Calculated properties

r2SCAN gives AlGa3In2Sb6 (P31m) (remark: doubtful) a polycrystalline shear modulus in the Voigt-Reuss-Hill approximation of 27.43 GPa, an E_Hill of 69.13 GPa, a Hill-averaged Poisson ratio of 0.260, a Vickers hardness predicted by an empirical model of 4.142 GPa, a longitudinal sound speed in the polycrystalline material of 3.981 km/s and a speed of sound (shear waves, polycrystal) of 2.266 km/s.
PBE predicts that the (11-20) surface of TiTaC (R3m) (7.7 Å film) (remark: doubtful: it includes the strain energy of another functional's geometry) has a surface energy of 3.35 J m⁻².
PBEsol predicts that Co2Cu3Ni2Pd (Pmm2) has a net magnetization of 0.58 μB per atom.
rev-vdW-DF2 gives a sheet of MoS4Ta (C2/m) (1-layer-thick film) (remark: doubtful: it includes the strain energy of another functional's geometry) an E_form of -1.03 eV per atom.
PBE predicts that a (110)-oriented surface of C1b MnPtSb (6.6 Å thick layer) has a net magnetization of 1.35 μB per atom.
LDA predicts that a neutral bismuth-on-iron antisite in BiFeO2S (P4mm) (30 atoms per supercell) has a total spin magnetic moment of the cell of 5 μB and a largest local magnetic moment (spin contribution) of 3.808 μB.
PBE predicts that Zn5CdS2Se4 (R3) (remark: doubtful: it includes the strain energy of another functional's geometry) has an E_form of -0.69 eV per atom.
PBE+D3 predicts that a (11-20)-oriented surface of Ca2ClSb (P3m1) (9.2 Å thick layer) (remark: doubtful: it includes the strain energy of another functional's geometry) has a surface energy of 0.58 J m⁻².
PBE+D3(BJ) predicts that a sheet of Hf2S4Se2Zr (C2/m) (2L) (remark: doubtful) has an electron effective mass of 0.43 m_e.
PET-OMat-S (machine-learned potential) predicts that a (11-20)-oriented surface of CoPd (P-6m2) (6.6 Å thick layer) has a surface energy of 1.70 J m⁻².
PBEsol predicts that the (001) surface of Ta2TiC3 (Immm) (4.7 Å film) has a theoretical band-gap energy of 0.00 eV.
LDA gives a neutral native lanthanum interstitial in LaPb3 (P4/mmm) ((001) biaxial strain ε = +1%, 32-atom cell, La-rich limit) (remark: doubtful: it includes the strain energy of another functional's geometry) an E_form of 0.88 eV.